Simulation summary

Task: estimate the RPBE result for iridium in place of aluminum at an asymmetric 52.2° Σ75 (3 -4 0)/(2 -11 10) grain boundary in IrAl with the CsCl structure (lowest-energy candidate structure, antisites per unit area: 2.98 nm⁻²) (remark: not checked against measurements).
Answer: segregation energy averaged over the antisite atoms (from a substitutional site in bulk IrAl, negative = favourable) -1.68 eV